DFT results

Formula & Symmetry & Case & Theory & Remark & Result \\
\hline
V_O near the a-ZrO2/a-SiO2 interface & - & distance to interface 2 = 0.6 Å, in a-ZrO2, neighbors 1 × Si, 2 × Zr, E_F − E_VBM(a-ZrO2) = 0, μ from the O2 molecule & HSE06 hybrid DFT & one site in one model; a nearby site is lower; a lower state of another sort isn't counted; not checked against measurements & E^f (q = +1) 3.53 eV \\
β-Si3N4 & - & C-on-Si substitution (C_Si), total magnetic moment 1 μB for q = -3 and 0 μB for q = -4 & r2SCAN meta-GGA & one charge is never the lowest (negative U); it has rearranged away from the named sites; the same atoms are lower as another defect; an unsure charge correction; such values missed their lab check & full width at half maximum of the emission band at 0 K for hole capture at charge -4 0.57 eV \\
Al & #225 & migration of the S interstitial, P_S2 = 1 bar, hypothetical dilute solution with compound formation suppressed & r2SCAN + harmonic transition-state theory & not checked against measurements; the barrier differs much at the rougher settings that chose the path & log10 permeability in atoms/(m·s) at 100 °C -8.8; log10 permeability in atoms/(m·s) at 400 °C 3.0; log10 permeability in atoms/(m·s) at 800 °C 8.6 \\
amorphous In-Ga-Zn oxide (In:Ga:Zn = 2:1:2) & - & Zn atom (bonded to 4 O; 3.38 Å from the defect) at an O vacancy (charge +2; the missing O was bonded to 2 In and 1 Ga; nearest metals Ga at 2.0 Å, In at 2.4 Å, In at 2.4 Å, Zn at 3.1 Å and Ga at 3.3 Å) & r2SCAN meta-GGA & such values missed their lab check; a learned potential made the glass & ⁶⁷Zn quadrupolar coupling constant C_Q -22.5 MHz; EFG tensor asymmetry 0.53 \\
Al2SbAs & P-4m2 & interstitial O, an ordered alloy & DD-RSH-CAM & a lower state may be missing; a charge may not be stable; this method missed its lab check & upper limit of the stable charge-state range 1 e \\
InGaZnO4 glass & - & reaction In-O + NH3 → In-NH2 + H-O of one molecule with one In-O bond, at one 2.13 Å bond picked as typical, with the attacked In bonded to 5 O, and the leaving O to 1 Ga, 2 Zn and 1 In at angles of 110°, 114° and 116° to the bond, in the product & r2SCAN+rVV10 & a learned potential made the glass; other bonds change too & partial charge of the attacked indium from Bader analysis 1.86 e; leaving O Bader charge -1.29 e; net atomic charge of the molecule's N from Bader analysis -1.45 e; net Bader charge on the transferring H 0.60 e \\
a 5-atom Sb cluster on TiN(111), with a full layer of F in the places of the next N & - & unreacted with the surface & RPBE & the same calculation in r2SCAN+rVV10 missed its lab check; an idealized termination & relative energy of the upright or heaped isomer with respect to the flat-lying isomer -0.94 eV \\
amorphous In-Ga-Zn-O (In:Ga:Zn = 3:2:1) & - & Ga atom (bonded to 4 O; 2.74 Å from the defect) at interstitial H (charge -1; as H on metal; nearest metals In at 1.8 Å, Zn at 2.1 Å, Ga at 2.7 Å, Zn at 3.1 Å and Ga at 3.5 Å) & r2SCAN meta-GGA & such values missed their lab check; a learned potential made the glass; usually not the lowest form at this charge & gallium-71 quadrupolar coupling C_Q 19.2 MHz; EFG tensor asymmetry 0.49 \\
tin-doped ZrO2 in the polar Pca2_1 phase, Sn on 6.25% of cation sites & - & uniform switching through the tetragonal structure, (111) film, ε_biax = 0%, one quasirandom Zr30Sn2O64 cell & r2SCAN+rVV10 & - & volume per cation site (TS) 34.03 Å3; computed energy band gap (at the transition state) 4.44 eV \\
clean W(110) & - & C atom (in C8H10O2Ru; bonded to 3 H and C; one of 2 alike) of the adsorbed product of the step Ru(dmbd)(CO)3 → Ru(dmbd)(CO)2* + CO* (dmbd = 2,3-dimethylbutadiene), at a coverage of 0.88/nm² & r2SCAN ΔSCF on r2SCAN+rVV10 geometries & not checked against measurements; the product may have lower forms & core-level C 1s binding-energy shift (relative to C bonded to 3 H and C in gaseous Ru(dmbd)(CO)3, after adding the adsorbate-free surface's work function) -1.46 eV; initial-state part of the C 1s shift (relative to C bonded to 3 H and C in gaseous Ru(dmbd)(CO)3, after adding the adsorbate-free surface's work function) 0.36 eV; final-state (screening) part of the C 1s shift (relative to C bonded to 3 H and C in gaseous Ru(dmbd)(CO)3, after adding the adsorbate-free surface's work function) -1.82 eV \\
the aqueous cleavage of the Si-O bond of Si(OSiH3)3-OH (a cluster model of SiO2) by water (helped by NH4⁺) & - & 3 further explicit waters, etchant at 1 mol/L, associative path & ωB97M-V/SMD//B3LYP-D4 & this method missed its lab check; in ωB97M-V/SMD it lies below a neighboring minimum, so is no barrier from that side & ΔG(separated reactants → TS2) for Si–O bond cleavage with transfer of hydrogen at 25 °C 84.0 kJ/mol \\
gas-phase protolysis Ni(Me-amd)2 + HI → Ni(Me-amd)I + HMe-amd & - & HMe-amd: N,N'-dimethylacetamidine, Me-amd: N,N'-dimethylacetamidinate & ωB97X-D3(BJ) & spin-contaminated & entropy change at 298 K and 1 bar from the separated reactants to the singlet activated complex of step 2 of 2 -163.5 J/(mol K); zero-point correction to the barrier measured from the separated reactants for step 2 of 2 on the singlet pathway 21.5 kJ/mol \\
V at the Cu(111)/3C-SiC(111) coincidence interface with Si-terminated SiC & - & most stable site, solute coverage 1 atom per 0.72 nm², 13:9 coincidence cell, 13.9° rotation, SiC strained -1.4% and -1.4% & r2SCAN meta-GGA & an idealized interface, with no sites tried inside the SiC & minimum V-C distance from the solute 2.41 Å; minimum V-Cu distance from the solute 2.53 Å; minimum V-Si distance from the solute 2.56 Å; net Bader charge of the V solute 1.04 e; magnetic moment of the V solute (Hirshfeld) 1.81 Bohr magnetons; V_Vor(V solute) 12.6 Å3 \\
decomposition of the OH adsorbate to H and O adatoms on iridium (100) & - & - & optB88-vdW//rev-vdW-DF2 & the same calculation in rev-vdW-DF2 missed its lab check & forward barrier E_a,fwd, referenced to the adsorbed reactant 0.90 eV \\
BN & F-43m & Li on B's site & HSE06 hybrid DFT & - & zero-phonon energy for electron capture at a centre of charge -1 4.08 eV; lattice relaxation energy for electron capture by the -1 charge state 0.51 eV; mean phonon energy E_ph for capture of an electron by the -1 charge state 137 meV; lower limit on the Huang–Rhys factor for electron capture by a center of charge -1 3.7; classical NMP barrier (e⁻ capture, initial charge state -1) 6.32 eV; PL band maximum ħω_max for radiative capture of a CBM electron in charge state -1 3.58 eV \\
antiparallel bilayer of GaSe-type AlSe midway between AbbA BaaB and AbbA CbbC stacking & - & anion positions in capital letters, lowest atomic plane first & r2SCAN+rVV10 & not checked against measurements & ΔE relative to AbbA BaaB stacking 13.07 meV per unit cell; distance from the top atomic plane of the lower layer to the bottom atomic plane of the upper layer 3.496 Å \\
Mo1 P1 & #187 & migration of the Os interstitial & RPBE on r2SCAN geometries & not checked against measurements & activation energy for migration within the (001) plane 1.27 eV; E_m (3D) 1.60 eV; solution energy at the highest saddle point, relative to bulk Os 7.64 eV \\
HfZrO4 & Pc & Ga on Hf's site next to Y on Zr's site, polar orthorhombic phase, Hf and Zr in alternate (001) planes, charge -1, spin 1/2, about C1 symmetry, nucleus: O with 2 Hf at 2.03 to 2.23 Å and 1 Zr at 2.18 Å, 2.51 Å from the atom with the most spin & HSE06 hybrid DFT & this charge is never the stable one; the sign means little, as η is near 1 & nuclear quadrupole coupling constant of ¹⁷O 1.92 MHz; asymmetry parameter of the electric-field-gradient (EFG) tensor 0.91 \\
HBr adsorbed on AlN(10-10), with one F on each top Al and one H on each top N & - & intact molecule, surface coverage 1.08 nm^-2 & HSE06-D3//r2SCAN+rVV10 & not checked against measurements & binding energy to the surface (negative if bound) -0.46 eV \\
reaction Al(CH3CH(CH2)CH3)(EtCp)* → Al(EtCp)* + CH3CH(CH2)CH3* on Al-terminated RuAl(100) & - & - & r2SCAN+rVV10//rev-vdW-DF2 & this method puts whole depositions too far uphill & reaction energy E_rxn, non-interacting separate adsorbates 0.47 eV \\
AuAl2 & Fm-3m & Cd on Al's site & PBEsol on r2SCAN geometries & not checked against measurements & defect formation energy of dissolved Cd, chemical potentials fixed by bulk Cd and bulk Al 0.73 eV \\
quartz (SiO2) & #154 & Hf-Cu pair (Hf_Si–Cu_i), charge +2, spin 1/2, about C1 symmetry, nucleus: Si with 4 O at 1.57 to 1.68 Å, 2.77 Å from the atom with the most spin & PBEsol on HSE06 geometries & - & ∫(ρ↑ − ρ↓) dV over the atom's Voronoi cell -0.001 electrons \\
reaction Si2H6* → 2 SiH3* on Si-terminated C54-TiSi2(111) precovered with 5.9 I per nm² & - & surface cell area 1.36 nm² & harmonic transition-state theory on rev-vdW-DF2 & this method missed its lab check on clean surfaces' barriers; the surface itself rearranges; the layer has a lower arrangement that the search missed; the saddle has no imaginary mode on a rigid slab; the layer rearranges into a higher form than its reference, and a lower one may exist & log10 of the reverse reaction rate per site in s⁻¹ at unit coverages and 300 °C -2.7 \\
C-type Dy2O3 & - & Bi-on-Dy substitution (Bi_Dy), site 8a, first coordination shell 6 × O, average site–O distance 2.28 Å & DD-RSH-CAM & spin-orbit coupling matters here, and is left out; the host's gap may be too wide; 4f levels left out & (2+/0) charge transition level above the VBM 2.95 eV; (2+/0) charge transition level below the CBM 3.78 eV; (0/2−) charge transition level above the VBM 5.72 eV; (0/2−) charge transition level below the CBM 1.01 eV \\